Calculated properties

With HISS, we obtain for the neutral V_Zn defect (14-fold site) in tetragonal TaCu2Zn3 (space group P4/mmm, #123) (24-atom cell) a density of states within about 0.4 eV of the Fermi level of 0.285 states/eV per atom.

Calculations on orthorhombic Co2WSi2 (space group Fmmm, #69) with BEEF-vdW yield a density of states within about 0.4 eV of the Fermi level of 0.755 states/eV per atom.